uncovered (0001) face of ruthenium, surface Ru atom (bonded to 9 Ru, and to Mo of the adsorbate; level with the adsorbate-free surface's top heavy atom) beside the adsorbed product of the step MoCl5 → MoCl4* + Cl*, surface coverage 0.99 nm⁻²
functional: RPBE ΔSCF on r2SCAN+rVV10 geometries
remark: its lab check passed, but had no case like this; the product may have lower forms
core-level Ru 3d5/2 binding energy (from the Fermi level, calibrated to one measured line): 279.98 eV
core-level Ru 3d5/2 binding-energy shift (relative to the substrate's own line): -0.02 eV